Simulation summary

V6Mo2Mn (001) [C2/m], 6.3 Å film; PBEsol; workfunction 3.63 eV
Ag3Cu2 (110) [P4mm], 6.1 Å film; r2SCAN (remark: doubtful); workfunction 4.43 eV
MgAg2TeSe4 (110) [Imma], 11.1 Å film; r2SCAN; workfunction 5.04 eV
PdNi4, (110) slab, about 9 Å thick ({100} on the underlying cubic axes), with Pt for the outermost Pd; HSE06 (remark: doubtful: the run may have ended in a false, metastable or unconverged electronic or spin state); workfunction 4.66 eV
GaAl3N3Sb [P3m1], 2D slab, 1 layer; LDA (remark: doubtful: the differences between the cells may be largely numerical noise or rounding); workfunction 4.83 eV
Ti2Mo3 (11-20) [R-3m], 6.6 Å film; HSE06; workfunction 4.71 eV
Mg4Sc3Ag (110) [P4/mmm], 12.3 Å film; SOGGA; workfunction 3.78 eV
SrCaAuAg (110) [F-43m], 10.5 Å film; r2SCAN; workfunction 2.54 eV
SrNiSi2 (10-10) [R-3m], 6.7 Å film; r²SCAN+rVV10; workfunction 3.64 eV
ScHfCu (100) [P4/nmm], 7.8 Å film; N12; workfunction 3.26 eV
BaSr2Ga2Si2, (010) film, about 12 Å thick (on the ordered crystal's own axes), with Na for the outermost Ba; r2SCAN; workfunction 3.29 eV
PtNi3 (10-10) [R-3m], 5.3 Å film; LDA; workfunction 5.14 eV
YbMn2Ge2 [I4/mmm], (100) surface, 7.8 Å film; mBEEF (remark: doubtful); workfunction 4.03 eV
LaScAgGa [F-43m], (110) surface, 12.6 Å film; HISS; workfunction 3.22 eV
Ni3Ag3Sn2 (11-20) [R-3m], 6.5 Å film; PBEsol; workfunction 4.63 eV
IrCo2Pt (10-10) [R-3m], 7.6 Å film; r2SCAN; workfunction 4.93 eV